First-principles data

ordered Hg0.5Zn0.5Se (Pmn2_1, no. 31) was studied in r2SCAN+SOC (remark: The undoped crystal's own electrons and holes change the coefficient by 10 μV/K or more up to 10¹⁹ per cm³ at 600 K and up to 10¹⁹ at 900 K, and the second set's often at heavier doping and lower temperature too. Those values, of which some even have their sign reversed, hang on the gap, and on giving electrons and holes the same relaxation time. r2SCAN usually makes a gap too narrow. HSE06 gives these bands a gap of 0.82 eV), where its thermoelectric power of the undoped crystal at 300 K with density-of-states scattering equals -504 uV/K, its thermoelectric power of the undoped crystal at 600 K with density-of-states scattering equals -233 uV/K and its thermoelectric power of the undoped crystal at 900 K with density-of-states scattering equals -152 uV/K. BaNbO3 (P6_3/mmc, no. 194) was studied in HSE06+SOC, where its thermoelectric power of the undoped crystal at 600 K with density-of-states scattering equals 132 uV/K and its thermoelectric power of the undoped crystal at 900 K with density-of-states scattering equals 127 uV/K. MoSeS (P-6m2) was studied in HSE06+SOC, where its thermoelectric power of the undoped crystal at 600 K with density-of-states scattering equals -360 uV/K and its thermoelectric power of the undoped crystal at 900 K with density-of-states scattering equals -292 uV/K. Within r2SCAN+SOC, BaMg2Si2 (I4/mmm, no. 139) (remark: The undoped crystal's own electrons and holes change the coefficient by 10 μV/K or more up to 10²¹ per cm³ at 300 K, up to 10²¹ at 600 K and up to 10²¹ at 900 K, and the second set's often at heavier doping and lower temperature too. Those values, of which some even have their sign reversed, hang on the overlap, and on giving electrons and holes the same relaxation time. r2SCAN can close a real gap. HSE06 gives these bands no gap) is found to have a thermoelectric power of the undoped crystal at 300 K with density-of-states scattering of 9 uV/K, a thermoelectric power of the undoped crystal at 600 K with density-of-states scattering of 15 uV/K and a thermoelectric power of the undoped crystal at 900 K with density-of-states scattering of 18 uV/K. K2P2S6 (Immm, no. 71) was studied in r2SCAN+SOC, where its thermoelectric power of the undoped crystal at 900 K with density-of-states scattering equals -274 uV/K. NiP4Si3 (I-42m, no. 121) was studied in HSE06+SOC, where its thermoelectric power of the undoped crystal at 600 K with density-of-states scattering equals 200 uV/K and its thermoelectric power of the undoped crystal at 900 K with density-of-states scattering equals 32 uV/K. Within r2SCAN+SOC, CuPt-ordered GaAs0.5P0.5 is found to have a thermoelectric power of the undoped crystal at 900 K with density-of-states scattering of -314 uV/K. Ag2SSe2Sn (Cmc2_1, no. 36) was studied in HSE06+SOC, where its thermoelectric power of the undoped crystal at 600 K with density-of-states scattering equals -630 uV/K and its thermoelectric power of the undoped crystal at 900 K with density-of-states scattering equals -404 uV/K. ordered W0.75Mo0.25Se2 (P-6m2, no. 187) was studied in r2SCAN+SOC (remark: The undoped crystal's own electrons and holes change the coefficient by 10 μV/K or more up to 10¹⁸ per cm³ at 900 K, and the second set's often at heavier doping and lower temperature too. Those values hang on the gap, and on giving electrons and holes the same relaxation time. r2SCAN usually makes a gap too narrow. HSE06 gives these bands a gap of 1.31 eV), where its thermoelectric power of the undoped crystal at 600 K with density-of-states scattering equals 402 uV/K and its thermoelectric power of the undoped crystal at 900 K with density-of-states scattering equals 303 uV/K. Within HSE06+SOC, As2AuK5 (P6_3/mmc, no. 194) is found to have a thermoelectric power of the undoped crystal at 600 K with density-of-states scattering of -797 uV/K and a thermoelectric power of the undoped crystal at 900 K with density-of-states scattering of -521 uV/K. Se2Sn (Fd-3m, no. 227) was studied in r2SCAN+SOC (remark: The undoped crystal's own electrons and holes change the coefficient by 10 μV/K or more up to 10¹⁹ per cm³ at 600 K and up to 10²⁰ at 900 K, and the second set's often at heavier doping and lower temperature too. Those values, of which some even have their sign reversed, hang on the gap, and on giving electrons and holes the same relaxation time. r2SCAN usually makes a gap too narrow. HSE06 gives these bands a gap of 0.92 eV), where its thermoelectric power of the undoped crystal at 300 K with density-of-states scattering equals -920 uV/K, its thermoelectric power of the undoped crystal at 600 K with density-of-states scattering equals -482 uV/K and its thermoelectric power of the undoped crystal at 900 K with density-of-states scattering equals -335 uV/K. AsGaSr (Pnma, no. 62) was studied in r2SCAN+SOC (remark: The undoped crystal's own electrons and holes change the coefficient by 10 μV/K or more up to 10²⁰ per cm³ at 300 K, up to 10²⁰ at 600 K and up to 10²⁰ at 900 K, and the second set's often at heavier doping and lower temperature too. Those values hang on the overlap, and on giving electrons and holes the same relaxation time. r2SCAN can close a real gap. HSE06 gives these bands no gap), where its thermoelectric power of the undoped crystal at 300 K with density-of-states scattering equals 12 uV/K, its thermoelectric power of the undoped crystal at 600 K with density-of-states scattering equals 15 uV/K and its thermoelectric power of the undoped crystal at 900 K with density-of-states scattering equals 29 uV/K. Bi2ClO4Y (P4/mmm, no. 123) was studied in r2SCAN+SOC, where its thermoelectric power of the undoped crystal at 900 K with density-of-states scattering equals -931 uV/K. CuScZrS4 (Imma) was studied in r2SCAN+SOC (remark: The undoped crystal's own electrons and holes change the coefficient by 10 μV/K or more up to 10¹⁹ per cm³ at 300 K, up to 10²⁰ at 600 K and up to 10²⁰ at 900 K, and the second set's often at heavier doping and lower temperature too. Those values, of which some even have their sign reversed, hang on the gap, and on giving electrons and holes the same relaxation time. r2SCAN usually makes a gap too narrow. HSE06 gives these bands a gap of 0.74 eV), where its thermoelectric power of the undoped crystal at 300 K with density-of-states scattering equals -156 uV/K, its thermoelectric power of the undoped crystal at 600 K with density-of-states scattering equals -102 uV/K and its thermoelectric power of the undoped crystal at 900 K with density-of-states scattering equals -82 uV/K. Within HSE06+SOC, Ge3Se2Te (P3m1, no. 156) is found to have a thermoelectric power of the undoped crystal at 300 K with density-of-states scattering of -471 uV/K, a thermoelectric power of the undoped crystal at 600 K with density-of-states scattering of -268 uV/K and a thermoelectric power of the undoped crystal at 900 K with density-of-states scattering of -181 uV/K. α-Si2Sr was studied in r2SCAN+SOC (remark: The undoped crystal's own electrons and holes change the coefficient by 10 μV/K or more up to 10²⁰ per cm³ at 300 K, up to 10²⁰ at 600 K and up to 10²⁰ at 900 K, and the second set's often at heavier doping and lower temperature too. Those values hang on the overlap, and on giving electrons and holes the same relaxation time. r2SCAN can close a real gap. HSE06 gives these bands a gap of 0.05 eV), where its thermoelectric power of the undoped crystal at 300 K with density-of-states scattering equals 91 uV/K, its thermoelectric power of the undoped crystal at 600 K with density-of-states scattering equals 72 uV/K and its thermoelectric power of the undoped crystal at 900 K with density-of-states scattering equals 73 uV/K.